Simulation summary

Within DFT-LDA, a sheet of ScTeCl (+1.2% uniaxial strain in its plane, at right angles to a shortest lattice vector) is found to have a strain energy of 0.082 meV/atom and a uniaxial stress (tension positive) of 0.060 N/m.
Within PET-OMat-S (machine-learned potential), Ge3Si5 (Pm) (-1.6% uniaxial strain along [100]) is found to have a strain energy of 2.347 meV/atom and an applied uniaxial stress (σ > 0 for tension) of -2.181 GPa.
Within MACE-MPA-0 (machine-learned potential), Hf₃Ru₂CoAs₃ (Amm2, no. 38) ((001) biaxial strain, ε = -0.75%) is found to have a strain energy of 1.836 meV/atom and a mean in-plane stress σ_∥ (positive = tensile) of -2.505 GPa.
Ti₄CN₃ (Pm3̄m, no. 221) (uniaxial strain ε = +0.5% along [110]) was studied in GFN1-xTB (tight binding), where its strain energy equals 0.305 meV/atom and its applied uniaxial stress (σ > 0 for tension) equals 1.484 GPa.
Within r2SCAN meta-GGA, a two-dimensional structure of MoO₃ (in-plane strain: +2%, biaxial) is found to have a strain energy of 5.825 meV/atom and an average in-plane stress (tensile positive) of 2.773 N/m.
SiC (P63mc) (+0.8% biaxial strain in the (0001) plane) was studied in PET-OMAD-S (machine-learned potential), where its strain energy equals 2.324 meV/atom and its mean in-plane stress σ_∥ (positive = tensile) equals 4.429 GPa.
Within MACE-MPA-0 (machine-learned potential), La₂ScInO₆ (P2₁/c, no. 14) ((001) biaxial strain, ε = -2.4%) is found to have a strain energy of 12.71 meV/atom and a mean in-plane stress σ_∥ (positive = tensile) of -6.127 GPa.
Within SevenNet-0 (machine-learned potential), Co3Pt2Ni3 (Pm) (+4.5% uniaxial strain along [010], other dimensions held) is found to have a strain energy of 27.83 meV/atom and an applied uniaxial stress (σ > 0 for tension) of 14.94 GPa.
ordered AlAs₀.₅Sb₀.₅ (R3m, no. 160) (strained +3.6% in shear between [0001] and [11̄00]) was studied in DFT (PBE), where its strain energy equals 3.113 meV/atom and its shearing stress (τ) equals 1.024 GPa.
ordered Ge₀.₇₅Si₀.₂₅ (P6̄m2, no. 187) (uniaxial strain ε = +1.5% along [0001]) was studied in DFT-LDA, where its strain energy equals 2.452 meV/atom and its applied uniaxial stress (σ > 0 for tension) equals 2.325 GPa.
Within DFT (PBEsol), MnS (R3̄m, no. 166) (+3.6% (0001) biaxial strain, out-of-plane dimension fixed) (remark: doubtful) is found to have a strain energy of 22.43 meV/atom.
TiS (P6₃/mmc, no. 194) (uniaxial strain ε = -1.5% along [112̄0]) was studied in SevenNet-0 (machine-learned potential), where its strain energy equals 1.385 meV/atom and its applied uniaxial stress (σ > 0 for tension) equals -2.000 GPa.
Within DFT (PBEsol), a sheet of WSSe (-1% biaxial strain in its plane) is found to have a strain energy of 3.219 meV/atom and an average in-plane stress (tensile positive) of -1.765 N/m.
tetragonal Ru₂Si₃ (under uniaxial strain of -4.5% in the [001] direction, other dimensions fixed) was studied in PET-MAD-S 1.6+D3(BJ) (machine-learned potential), where its strain energy equals 27.00 meV/atom and its applied uniaxial stress (σ > 0 for tension) equals -15.04 GPa.
Zr₂MnCoSe₂ (R3m, no. 160) (-3% (0001) biaxial strain, out-of-plane dimension fixed) was studied in DFT (PBE), where its strain energy equals 32.62 meV/atom and its mean in-plane stress σ_∥ (positive = tensile) equals -11.12 GPa.
Hg₄Zn₄S₅Se₃ (Cm, no. 8) (under uniaxial strain of +3% in the [100] direction, other dimensions fixed) was studied in WC, where its strain energy equals 6.466 meV/atom and its applied uniaxial stress (σ > 0 for tension) equals 2.956 GPa.